Calculated properties

At the DFT-r2SCAN level, a Si interstitial (Si_{i}) in ordered In0.5Al0.5P (space group #115) shows a shortest Si–P separation, defect charge +3 of 2.30 Å, a shortest Si–P separation, defect charge 0 of 2.26 Å, a shortest Si–P separation, defect charge -1 of 2.25 Å and a shortest Si–P separation, defect charge -2 of 2.25 Å.